Calculated properties

monoclinic hafnium oxide (P2_1/c, monoclinic), Hf-site Ru, charge -1, spin 1/2, about C1 symmetry, nucleus: Hf with 7 O at 2.04 to 2.25 Å, 3.32 Å from the atom with the most spin; r²SCAN on HSE06 geometries; net spin on the atom (in its Voronoi cell): 0.001 electrons
4H-SiC (P63mc), B on C's site next to F on C's site, 4H polytype, charge +1, spin 1/2, on the quasi-cubic site of C and the quasi-cubic site of C, about C1 symmetry, nucleus: Si with 4 C at 1.87 to 1.89 Å, 2.91 Å from the atom with the most spin; HSE06 (remark: this charge is never the stable one); net spin on the atom (in its Voronoi cell): 0.019 electrons; net s spin on the atom (in its PAW sphere): 0.003 electrons; net p spin on the atom (in its PAW sphere): 0.004 electrons; net d spin on the atom (in its PAW sphere): 0.004 electrons
quartz (silica) (P3_221, trigonal), Si-site Ga neighboring Si-site C, charge 0, spin 1/2, about C1 symmetry, nucleus: Si with 4 O at 1.60 to 1.66 Å, 1.66 Å from the atom with the most spin; r²SCAN on HSE06 geometries; net spin on the atom (in its Voronoi cell): -0.006 electrons
monoclinic IGZO (P2/m, monoclinic), Ga-site Fe, Ga and Zn ordered in rows, charge +1, spin 2, about Cs symmetry, nucleus: Zn with 4 O at 1.97 to 2.00 Å, 3.33 Å from the atom with the most spin, mean of 2 alike; PBEsol on HSE06 geometries; net spin on the atom (in its Voronoi cell): 0.014 electrons
diamond cubic Si (Fd-3m), Al on Si's site next to Ga on Si's site, charge -1, spin 1/2, about C3v symmetry, nucleus: Ga with 3 Si at 2.37 Å and 1 Al at 2.60 Å, part of the defect and with the most spin; HSE06; net spin on the atom (in its Voronoi cell): 0.279 electrons; net s spin on the atom (in its PAW sphere): 0.006 electrons; net p spin on the atom (in its PAW sphere): 0.223 electrons; net d spin on the atom (in its PAW sphere): 0.013 electrons
gallium nitride, interstitial H neighboring Ga-site Fe, charge 0, spin 2, about Cs symmetry, nucleus: Fe with 1 H at 1.87 Å and 3 N at 1.93 to 1.94 Å, part of the defect and with the most spin; PBEsol on HSE06 geometries; net spin on the atom (in its Voronoi cell): 3.334 electrons
zinc-blende Si0.5Ge0.5, silicon–germanium divacancy, an ordered alloy, charge -3, spin 1/2, about C1 symmetry, nucleus: Ge with 3 Si at 2.42 to 2.44 Å, with the most spin; DD-PBE0 on HSE06 geometries (remark: sensitive to the k-mesh); net spin on the atom (in its Voronoi cell): 0.209 electrons
zinc-blende GaP (F-43m), interstitial Ga, charge +2, spin 1/2, about Td symmetry, nucleus: P with 4 Ga at 2.34 to 2.37 Å, 5.96 Å from the atom with the most spin, mean of 12 alike; r²SCAN on HSE06 geometries; net spin on the atom (in its Voronoi cell): 0.010 electrons
hafnon (hafnium silicate), Si-site B, charge 0, spin 1/2, about Cs symmetry, nucleus: Hf with 8 O at 2.06 to 2.30 Å, 2.3 Å from the atom with the most spin; DD-PBE0 on HSE06 geometries; net spin on the atom (in its Voronoi cell): -0.006 electrons
β-silicon nitride, interstitial O neighboring Si-site Ge, charge -1, spin 1/2, about C1 symmetry, nucleus: Si with 4 N at 1.71 to 1.74 Å, 2.84 Å from the atom with the most spin; PBEsol on HSE06 geometries (remark: this charge is never the stable one); net spin on the atom (in its Voronoi cell): 0.002 electrons
HfZrO4 (Pc), C on O's site, polar orthorhombic phase, Hf and Zr in alternate (001) planes, charge +3, spin 1/2, on the O site with 2 Hf and 2 Zr at a mean 2.19 Å, about C1 symmetry, nucleus: Hf with 6 O at 2.03 to 2.29 Å and 1 C at 2.26 Å, 2.26 Å from the atom with the most spin; r²SCAN on HSE06 geometries; net spin on the atom (in its Voronoi cell): 0.073 electrons